DFT results

## HfPb2O6 [P4_2/mnm]
r2SCAN results
mean Bader atomic volume of lead: 13.8 Å^3
mean Bader atomic volume of hafnium: 10.1 Å^3
mean Bader atomic volume of oxygen: 14.1 Å^3

## Al2PtIrFe2Ti2 [P-4m2]
r2SCAN results
mean Bader atomic volume of titanium: 8.9 Å^3
mean Bader atomic volume of iron: 14.4 Å^3
mean Bader atomic volume of iridium: 25.5 Å^3
mean Bader atomic volume of platinum: 24.9 Å^3
mean Bader atomic volume of aluminum: 5.7 Å^3

## PdZrSc4 [P4/mmm]
r2SCAN results
mean Bader atomic volume of scandium: 16.8 Å^3
mean Bader atomic volume of zirconium: 34.5 Å^3
mean Bader atomic volume of palladium: 29.6 Å^3

## Zn3AuPdRhZr3 [P-6]
r2SCAN results
mean Bader atomic volume of zirconium: 14.4 Å^3
mean Bader atomic volume of rhodium: 22.2 Å^3
mean Bader atomic volume of palladium: 22.4 Å^3
mean Bader atomic volume of gold: 23.0 Å^3
mean Bader atomic volume of zinc: 15.2 Å^3

## Sn5MnCo4Cu10S20 [I-4]
r2SCAN results
mean Bader atomic volume of copper: 13.8 Å^3
mean Bader atomic volume of cobalt: 12.9 Å^3
mean Bader atomic volume of manganese: 13.7 Å^3
mean Bader atomic volume of tin: 18.6 Å^3
mean Bader atomic volume of sulfur: 24.4 Å^3

## ReAg3Br7 [Cm]
r2SCAN+rVV10 results
mean Bader atomic volume of silver: 22.8 Å^3
mean Bader atomic volume of rhenium: 15.1 Å^3
mean Bader atomic volume of bromine: 32.1 Å^3

## Zr4CuInC2 [P-6m2]
r2SCAN results
mean Bader atomic volume of zirconium: 14.2 Å^3
mean Bader atomic volume of copper: 21.8 Å^3
mean Bader atomic volume of indium: 29.1 Å^3
mean Bader atomic volume of carbon: 14.8 Å^3

## PtPd2Mg2Sc5 [P4/mbm]
r2SCAN results
mean Bader atomic volume of scandium: 13.4 Å^3
mean Bader atomic volume of magnesium: 16.6 Å^3
mean Bader atomic volume of palladium: 36.5 Å^3
mean Bader atomic volume of platinum: 35.9 Å^3

## BiBa7S5 [Cmcm]
r2SCAN+rVV10 results
mean Bader atomic volume of barium: 30.4 Å^3
mean Bader atomic volume of bismuth: 61.4 Å^3
mean Bader atomic volume of sulfur: 37.7 Å^3

## Au2Y3Ca [Pmc2_1]
r2SCAN results
mean Bader atomic volume of calcium: 15.6 Å^3
mean Bader atomic volume of yttrium: 19.1 Å^3
mean Bader atomic volume of gold: 44.3 Å^3

## RhCr2Ag2S6 [C2/m]
r2SCAN results
mean Bader atomic volume of silver: 26.6 Å^3
mean Bader atomic volume of chromium: 9.3 Å^3
mean Bader atomic volume of rhodium: 13.4 Å^3
mean Bader atomic volume of sulfur: 22.7 Å^3

## ZnCaSrGe [F-43m]
r2SCAN results
mean Bader atomic volume of strontium: 19.8 Å^3
mean Bader atomic volume of calcium: 15.6 Å^3
mean Bader atomic volume of zinc: 29.5 Å^3
mean Bader atomic volume of germanium: 39.7 Å^3

## Au14GaGe [Amm2]
r2SCAN results
mean Bader atomic volume of gold: 18.0 Å^3
mean Bader atomic volume of gallium: 13.2 Å^3
mean Bader atomic volume of germanium: 15.2 Å^3

## TaNbPd [I4mm]
r2SCAN results
mean Bader atomic volume of tantalum: 16.6 Å^3
mean Bader atomic volume of niobium: 15.9 Å^3
mean Bader atomic volume of palladium: 17.8 Å^3

## In2BaO4 [Pnma]
r2SCAN results
mean Bader atomic volume of barium: 21.0 Å^3
mean Bader atomic volume of indium: 12.1 Å^3
mean Bader atomic volume of oxygen: 13.5 Å^3

## NbAmSr2O6 [P2_1/c]
r2SCAN results
mean Bader atomic volume of strontium: 16.7 Å^3
mean Bader atomic volume of americium: 17.3 Å^3
mean Bader atomic volume of niobium: 9.0 Å^3
mean Bader atomic volume of oxygen: 14.4 Å^3

## RaPuO4(OH)·H2O [P-1]
r2SCAN+U results
mean Bader atomic volume of radium: 27.9 Å^3
mean Bader atomic volume of plutonium: 13.6 Å^3
mean Bader atomic volume of oxygen: 16.5 Å^3
mean Bader atomic volume of hydrogen: 2.2 Å^3

## Cu2SrSb2 [I4/mmm]
r2SCAN results
mean Bader atomic volume of strontium: 20.1 Å^3
mean Bader atomic volume of copper: 16.4 Å^3
mean Bader atomic volume of antimony: 31.1 Å^3

## Rh4Cr3Mo [I4/mmm]
r2SCAN results
mean Bader atomic volume of molybdenum: 13.5 Å^3
mean Bader atomic volume of chromium: 10.5 Å^3
mean Bader atomic volume of rhodium: 16.4 Å^3

## RhCu2Se4 [P2/m]
r2SCAN results
mean Bader atomic volume of copper: 14.2 Å^3
mean Bader atomic volume of rhodium: 15.6 Å^3
mean Bader atomic volume of selenium: 22.5 Å^3

## VTi3Te8 [R-3m]
r2SCAN+rVV10 results
mean Bader atomic volume of titanium: 10.8 Å^3
mean Bader atomic volume of vanadium: 11.7 Å^3
mean Bader atomic volume of tellurium: 36.3 Å^3

## C12H14ClN4O7Re [P-1]
r2SCAN+rVV10 results
mean Bader atomic volume of rhenium: 13.6 Å^3
mean Bader atomic volume of carbon: 9.6 Å^3
mean Bader atomic volume of oxygen: 18.2 Å^3
mean Bader atomic volume of nitrogen: 13.6 Å^3
mean Bader atomic volume of hydrogen: 5.7 Å^3
mean Bader atomic volume of chlorine: 5.5 Å^3

## BiLaCaBaO6 [P-1]
r2SCAN results
mean Bader atomic volume of barium: 22.9 Å^3
mean Bader atomic volume of calcium: 13.6 Å^3
mean Bader atomic volume of lanthanum: 18.2 Å^3
mean Bader atomic volume of bismuth: 12.6 Å^3
mean Bader atomic volume of oxygen: 15.5 Å^3

## Ga2Rh4Sr3 [C2/m]
r2SCAN results
mean Bader atomic volume of strontium: 19.9 Å^3
mean Bader atomic volume of rhodium: 25.3 Å^3
mean Bader atomic volume of gallium: 19.5 Å^3